Crystal  Space group  Method  Shear modulus [GPa]  Young's modulus [GPa]
NbV3O8  C2  r2SCAN+U  99  255